DFT-PBEsol gives a (010)-oriented surface of orthorhombic ZnBi in Pbca (d_slab = 7.9 Å) an electron affinity of 4.1 eV.
rev-vdW-DF2 predicts that a sheet of Hf2ZrSe6 in C2/m (1 layer) has an electron affinity of 5.3 eV.
HSE06@PBE predicts that the (11-20) surface of InGaZnO4 in R3m (8.4 Å film) has an electron affinity of 4.6 eV.
r2SCAN+rVV10 predicts that a (11-20)-oriented surface of rhombohedral In2GaAl2As5 in R3m (d_slab = 4.1 Å) has an electron affinity of 3.6 eV.
DFT (LDA) predicts that a (10-10)-oriented surface of wurtzite AlAs in P6_3mc (d_slab = 10.4 Å) has an electron affinity of 4.0 eV. In the lab, AlAs (zincblende, F-43m) shows an electron affinity of 3.5 eV (298 K).
DFT-PBE predicts that the (100) surface of Sr2ZrTiO6 in I4/m (11.4 Å film) has an electron affinity of 3.1 eV.
PBE+D4 predicts that a (010)-oriented surface of monoclinic InAl4P3As2 in Cm (d_slab = 6.0 Å) has an electron affinity of 5.1 eV.
PBE+SOC predicts that a 2D slab of GeC has an electron affinity of 2.7 eV.
HSE06@PBE predicts that a 2D slab of monoclinic SnGeS4 in P2/m (1L) has an electron affinity of 5.3 eV.
PW91 gives a (001)-oriented surface of stishovite (SiO2) in P4_2/mnm (d_slab = 5.4 Å) an electron affinity of 3.8 eV. When SiO2 (amorphous) is measured, the electron affinity is 0.9 eV (298 K).
HSE06@PBE predicts that a sheet of SiMoN2H4 in Amm2 (2 layers) has an electron affinity of 4.0 eV.
PBE+D3(BJ) gives a sheet of LuTlAsCl in R3m (1 layer) (remark: doubtful) an electron affinity of 3.2 eV.
revTPSS gives a 2D slab of monoclinic Zr2SSe3 in Cm (3-layer slab) (remark: doubtful) an electron affinity of 5.2 eV.
DFT-PBE gives a (100)-oriented surface of tetragonal Ga3Al2Sb5 in I-4m2 (d_slab = 8.8 Å) an electron affinity of 4.1 eV.
HSEsol gives a (11-20)-oriented surface of trigonal In2AlAs3 in P3m1 (d_slab = 6.4 Å) an electron affinity of 4.5 eV.
DFT-PBE gives a (11-20) slab of AlBN2 (around 9 Å thick, {110} surface in the parent cubic setting, substitutional Sb on the outermost N sites) an electron affinity of 3.6 eV.
DFT-PBEsol gives a (100)-oriented surface of orthorhombic SnGe4Si in Imm2 (d_slab = 4.1 Å, hydrogen termination) an electron affinity of 3.4 eV.
DFT-PBEsol gives a (11-20)-oriented surface of rhombohedral Ba2HF3 in R3m (d_slab = 6.6 Å) an electron affinity of 0.7 eV.
HSE06@PBE predicts that a 2D slab of trigonal Ga2SeS in P-3m1 (4-layer slab) has an electron affinity of 3.8 eV.
DFT-PBE gives a (11-20)-oriented surface of rhombohedral PbSnSeTe in R3m (d_slab = 4.4 Å) an electron affinity of 3.5 eV.
DFT-PBEsol gives a (11-20)-oriented surface of rhombohedral Ga2Al3P2As3 in R3m (d_slab = 7.9 Å) an electron affinity of 4.3 eV.
DFT-PBE gives a 2D slab of Si2Ge2H (Cl substituted for the outermost H atoms) an electron affinity of 5.3 eV.
DFT-PBE predicts that the (11-20) surface of ZnGeN2 in P3m1 (9.6 Å film) has an electron affinity of 5.1 eV.
DFT-HSE06 predicts that a (100)-oriented surface of monoclinic YAl4N5 in C2/m (d_slab = 13.0 Å) has an electron affinity of 4.7 eV.